Q: What does r²SCAN give for Be (space group P63/mmc) (in tension along [0001], other stresses relaxed)?
A: The Young's modulus (at small strain) is 400 GPa.

Task: estimate the r²SCAN result for Ti2N (space group P42/mnm) (anti-rutile-type structure, in tension along [001], other stresses relaxed).
Answer: Young's modulus (at small strain) 418 GPa